Formula  Symmetry  System  Theory  Remark  Result
Ga-doped layered hexagonal Al₀.₆₇Sc₀.₃₃N (8.33% of cation sites, layers held flat)  -  cell and ions relaxed to zero stress, single Al₂₈Sc₁₆Ga₄N₄₈ SQS cell  DFT (r2SCAN)  -  unit-cell parameter a 3.437 Å; lattice constant c 4.319 Å
In_B in free-standing monolayer h-BN  -  -  hybrid DFT (HSE06)  the conduction band edge is a weakly bound state; such values missed their lab check  (0/−) CTL below the CBM 2.55 eV
TaC  Fm-3m  randomly placed Al atoms on Ta sites, 12.0 per 100 lattice sites, or 24% of the Ta sites  DFT-PBEsol  -  RMS atomic displacement from lattice sites 0.04 Å; largest principal strain against the perfect crystal at equal volume (in any cell, uncertain by up to 2 points) 0.1 %
monoclinic (P21/c) HfO2 with In on 18.8% of the cation sites and compensating vacancies on 4.69% of the O sites  -  stress-free, one quasi-random Hf26In6O61 cell  r2SCAN+rVV10  not checked against measurements  BH 195 GPa; shear modulus (Voigt–Reuss–Hill average) 89 GPa
initially bare Si(100), with buckled dimers (p(2×2)), after adsorbing 16.9 F per nm²  -  1.18 nm² cell  r2SCAN+rVV10  a rebuilt layer, which a real surface needn't reach; this method missed its lab check on level shifts  Ev of the slab relative to E_vac -6.84 eV; conduction band minimum of the slab relative to vacuum -5.27 eV
oxygen interstitial close to the amorphous SiO₂/amorphous InGaZnO₄ interface  -  amorphous SiO₂ layer, 1.6 Å away from interface 2, bonded to 2 oxygen when the charge is +2 and to 2 silicon when it is -2  hybrid DFT (HSE06)  one site in one model; a metastable level; the defect moves or rebonds away from this site; not converged with the cell's size; this method missed its lab check; includes rebonding  mass-weighted displacement ΔQ between charge states 0 and -1 20.0 amu^½ Å
the gas-phase dissociative electron attachment e⁻ + ZnClBr → ZnCl + Br⁻  -  -  CCSD(T)//ωB97X-D3(BJ)  not checked against measurements  0 K thermochemical threshold energy 0.68 eV
the reaction SiCl2N(CH3)2* → N(CH3)2* + SiCl2* on Si-terminated ZrSi2(021) (axes c < a < b)  -  -  rev-vdW-DF2  not checked against measurements  ΔEr (each adsorbed species calculated separately) -0.55 eV
beta-Si3N4  P63/m  Ge on Si's site next to interstitial H, charge +1, C1 symmetry, local vibrational mode: the 3rd highest of 4, a bend or wag of H across its bond to N  DFT (r2SCAN)  -  ν_harm 1376 1/cm; mode wavenumber in the harmonic approximation (one N 1.07 Å from the defect's H labelled as ¹⁵N rather than ¹⁴N) 1375 1/cm
SiO₂ on 4H-SiC(0001) and (000-1)  -  added F atom (bonded to 1 Si at 1.57 Å; 3.3 Å into the amorphous SiO2 from the interface at the Si face (0001) of 4H-SiC) at an O dangling bond (backed by one Si) with F in place of the O (charge 0; 3.3 Å into the amorphous SiO2 from the interface at the Si face (0001) of 4H-SiC) in a stack  HSE06 ΔSCF  atoms' shifts narrowly missed their lab check; one small model of the interface  fluorine 1s photoelectron binding energy Eb below the 4H-SiC valence-band top, calibrated to one experimental reference line 684.77 eV
atomic Cl adsorbed on bare Ge(111), with adatoms and rest atoms (2×2)  -  coverage 0.60 per nm²  HSE06-D3//r2SCAN+rVV10  the same calculation in r2SCAN+rVV10 missed its lab check; the gap nearly closes, so it's sensitive to the cell and method  Ead (negative values indicate attraction to the surface) -3.41 eV; adsorption energy with respect to 1/2 Cl₂(g) -2.10 eV
gas-phase dissociation ZnMe(CH2tBu) → Zn(CH2tBu) + CH3  -  -  r2SCAN-D4//ωB97X-D3(BJ)  not checked against measurements  dissociation energy at 0 K 2.88 eV
perovskite (BaTiO₃)_8 cell with Sc occupying 1 and Ta occupying 1 of the Ti positions  -  most favorable arrangement found, cell and ions relaxed, space group Cm (No. 8), referred to pseudo-cubic axes a ≤ b ≤ c  DFT (LDA)  the same calculation in r2SCAN+rVV10 missed its lab check; the cell is polar, so this may be a frozen ferroelectric's response  ω_soft (E ∥ a) 134 1/cm; wavenumber of the soft transverse optical phonon polarised along b 134 1/cm; ω_soft (E ∥ c) 170 1/cm; soft-mode fraction of the ionic dielectric tensor component ε_ion,aa 0.27; relative weight of the soft mode in the phonon part of the permittivity (E ∥ b) 0.27; relative weight of the soft mode in the phonon part of the permittivity (E ∥ c) 0.18
hydroxylated monoclinic ZrO2(-111), with 4.5 bridging OH per nm²  -  C atom (bonded to H and 2 C) of intact adsorbed hexafluoroacetylacetone (enol), coverage 0.75 per nm²  r2SCAN ΔSCF on r2SCAN+rVV10 geometries  its lab check passed, but had no case like this; at best metastable, as a reacted form is lower; a bond of the surface opens  carbon 1s ionisation energy referred to the adsorbate-free surface's vacuum level after calibration against a single measured line 289.63 eV
B-O bond breaking by aqueous H₃PO₄ etchant in a B(OH)₂-OSi(OH)₃ cluster model of BSG (borosilicate glass)  -  2 additional explicit H₂O, etchant at 1 mol L⁻¹, associative reaction path  r2SCAN-D4/SMD//B3LYP-D4  this method missed its lab check; in ωB97M-V/SMD it lies below a neighboring minimum, so is no barrier from that side  ΔG(separated reactants → TS2) at 25 °C (H transfer) 33.9 kJ/mol
amorphous phase of In-Ga-Zn-O with 2:3:1 cation stoichiometry  -  Ga atom (neighbours O at 1.87, 1.88, 1.96 and 2.12 Å; nearest metal Ga at 2.86 Å; 1.92 Å from the defect) with the most spin in its sphere at an O vacancy (charge +1; the missing O was bonded to 1 In and 2 Ga; nearest metals Ga at 1.9 Å, In at 2.6 Å, Ga at 2.8 Å, In at 3.2 Å and Ga at 3.5 Å)  DFT (r2SCAN)  not checked against measurements; a learned potential made the glass; it may ionize in a larger cell; this method's Ga and In couplings were 30 to 70% too small in two measured radicals; the isotropic part lacks core polarization; this form is never the stable one in HSE06  A_iso(⁶⁹Ga) 1927 MHz; smallest-magnitude principal value of the ⁶⁹Ga hyperfine tensor 1882 MHz; ⁶⁹Ga HFC tensor principal value of intermediate magnitude 1884 MHz; ⁶⁹Ga hyperfine coupling Azz (largest-magnitude principal value) 2016 MHz
clean Mo(110) surface  -  Si atom (in SiH; bonded to H, and to 3 Mo of the surface; one of 2 alike) of the adsorbed product of the step Si2H6 → SiH3* + SiH3*, surface concentration Γ = 0.89 nm⁻²  r2SCAN ΔSCF on r2SCAN+rVV10 geometries  its lab check passed, but had no case like this; the product may have lower forms  Si 2p3/2 binding energy (referenced to the Fermi level, calibrated to one measured line) 99.76 eV
gas-phase dissociative ionization e⁻ + In(OMe)3 → In(OMe)2 + OCH3⁺ (rearranged) + 2 e⁻  -  -  r2SCAN-D4//ωB97X-D3(BJ)  not checked against measurements  0 K thermochemical threshold energy 9.94 eV
hydroxylated m-HfO₂(1̄11) slab with 2.3 singly coordinated and 2.3 bridge-bonded OH groups per nm² of surface  -  intact adsorbed (3-aminopropyl)triethoxysilane, surface concentration Γ = 0.76 nm⁻²  r2SCAN on r2SCAN+rVV10 geometries  partly dissociated, with a bond stretched by over 18%; a bond of the surface opens  change in vacuum level on adsorption (after minus before) -0.81 eV
wurtzite AlN  -  Mg at the Al position (Mg_Al), charge 0, spin 1/2, about C3v symmetry, nucleus: Mg with 4 N at 1.99 to 2.25 Å, part of the defect, 2.25 Å from the atom with the most spin  PBEsol on HSE06 geometries  -  e²qQ/h for ²⁵Mg 17.8 MHz; net spin within the atom's Voronoi cell 0.018 electrons
clean Al(111) surface  -  N atom (in C6H18HfN3; bonded to 2 C and Hf, and to Al of the surface) of the adsorbed product of the step Hf(NMe2)4 → Hf(NMe2)3* + NMe2*, surface concentration Γ = 0.91 nm⁻²  r2SCAN on r2SCAN+rVV10 geometries  the product may have lower forms  Bader charge on N in the ground state -1.45 e; atoms-in-molecules (AIM) charge on N with the core vacancy present and its charge counted -1.31 e; core-hole-induced increase in the adsorbate's Bader electron count (overestimates CT) 0.58
gas-phase reaction BCl2(NHEt) → BHCl2 + HN=CHMe  -  -  r2SCAN-D4//PBE0-D3(BJ)  not checked against measurements  one-step activation enthalpy at 298 K 230.2 kJ/mol
tetragonal (P42/nmc) HfO2 with Al on 12.5% of the cation sites and compensating vacancies on 3.12% of the O sites, with the dopants filling adjacent cation planes in turn, normal to the polar phase's a axis  -  no external stress, supercell composition Hf₂₈Al₄O₆₂  DFT (LDA)  not checked against measurements; the tetragonal cell is distorted, and is tetragonal only on average  shortest edge length of the pseudo-cubic unit cell 4.967 Å; intermediate axis length of the pseudocubic unit cell 5.017 Å; longest pseudocubic axis 5.069 Å
Pt_Al in Al₃Ta(110) (Al-terminated, top-plane site)  -  -  RPBE on rescaled rev-vdW-DF2 geometries  the same calculation in rev-vdW-DF2 missed its lab check on pure metals  reaction energy ΔE for host + Pt(s) → Pt-substituted host + Al(s) -0.84 eV; solute segregation energy (zero at the corresponding site 5.3 Å deep, negative where this site is more stable) -0.05 eV
CC(O)O on Ru(101̄5)  -  -  rev-vdW-DF2  -  adsorbate net charge from Bader charge analysis -1.26 e; adsorption-induced work function shift Δφ for a surface area of 1.35 nm² per adsorbate 0.37 eV; highest harmonic wavenumber of the adsorbate 1230 1/cm
inward diffusion of C at the Si-terminated Mo3Si(110) surface  -  1.5 C atoms/nm², from its most stable site on the surface to that up to 2.15 Å deep  BEEF-vdW on rescaled rev-vdW-DF2 geometries  not checked against measurements  overall classical barrier height (ZPE excluded) 0.66 eV
AlHCl + F⁻ channel of DEA to gaseous AlHFCl  -  -  PBE0-D3(BJ)//ωB97X-D3(BJ)  not checked against measurements  0 K thermochemical threshold energy 3.23 eV
gas-phase reaction La(OEt)3 → LaH(OEt)2 + MeCHO  -  -  ωB97M-V//PBE0-D3(BJ)  not checked against measurements  ΔH_rxn at 298 K 241.2 kJ/mol; ΔG_rxn at 298 K and 1 bar 192 kJ/mol; ΔG_rxn at 500 K and 1 bar 156 kJ/mol; ΔG_rxn at 700 K and 1 bar 118 kJ/mol
InCl₃ + CH₃OH → In(CH₃O)Cl₂ + HCl (gas-phase protonolysis)  -  -  collision-limit rate theory on PBE0-D3(BJ)//ωB97X-D3(BJ)  the same calculation in ωB97M-V missed its lab check on rates; no saddle was found, and the real rate may be far lower  log10 of an upper limit on the rate constant (cm³ molecule⁻¹ s⁻¹) at 100 °C in the high-pressure limit -21.0; log10 of an upper limit on the rate constant (cm³ molecule⁻¹ s⁻¹) at 200 °C in the high-pressure limit -18.5; log10 of an upper limit on the rate constant (cm³ molecule⁻¹ s⁻¹) at 300 °C in the high-pressure limit -16.9; log10 of an upper limit on the rate constant (cm³ molecule⁻¹ s⁻¹) at 400 °C in the high-pressure limit -15.7
a free-standing (110) film of 6 cation layers cut from tetragonal (P42/nmc) Hf0.5Zr0.5O2  -  indexed on a 3.6 × 3.6 × 5.2 Å cell, Hf and Zr in alternate planes, with 4 H2O taken up on each face per 26 Å² cell  r2SCAN+rVV10  not checked against measurements  cation layer 1 effective coordination number (layers numbered from the surface, mean of top and bottom) 7.7; cation layer 2 effective coordination number (layers numbered from the surface, mean of top and bottom) 6.3; cation layer 3 effective coordination number (layers numbered from the surface, mean of top and bottom) 6.8
non-crystalline SiO₂ with 4.1 surface OH groups per square nanometer  -  reaction C5H13O2Si* + H* → C3H8 + C2H6O2Si* at a full inhibitor layer of trimethoxy(propyl)silane (bound by Si(nPr)(OMe)3 + H* → SiC5H13O2* + CH4O; 2.8 per nm²), in-plane cell area 1.45 nm²  transition-state theory on optB88-vdW//r2SCAN+rVV10  r2SCAN+rVV10 missed its lab check on layers' densities and losses; a higher saddle may lie on the way; one patch of a glass that a learned potential made; the loss may only thin the layer; the slab has a lower form  log10 of the net turnover frequency in s⁻¹ at 150 °C, neglecting competing reactions -17.7; log10 of the net turnover frequency in s⁻¹ at 250 °C, neglecting competing reactions -11.9; log10 of the net turnover frequency in s⁻¹ at 350 °C, neglecting competing reactions -8.0; log10 of the net turnover frequency in s⁻¹ at 450 °C, neglecting competing reactions -5.1
clean W(110) surface  -  inhibitor layer of 1-hexyne (bound by BuCCH → C6H9* + ½ H2), in-plane cell area 1.48 nm²  r2SCAN+rVV10  this method missed its lab check on layers' densities and losses; the full layer's count is a toss-up  maximum coverage before sites run out or added molecules gain over 2.0 eV less than the first 6.1 molecules per nm²